Calculated properties

Formula & Space group & Case & experimental value & Method & Remark & Result \\
\hline
Ru$_{4}$TiAl$_{3}$ & Im-3m & - & - & r2SCAN & - & average volume per atom 13.6 Å³/atom \\
Ru$_{2}$RhAg & P3m1 & - & - & PET-OMat-S (machine-learned potential) & - & E$_{f}$ 0.18 eV per atom \\
cubic silicon diphosphide & - & - & SiP2 (phase not stated): bulk modulus = 128.4 GPa (298 K) & PBEsol & - & bulk modulus 120 GPa \\
rock-salt titanium carbide & Fm-3m & +3.38% [110]/[001] shear strain & - & r2SCAN & without LO-TO splitting & highest-frequency Γ mode without LO–TO splitting 525 cm-1 \\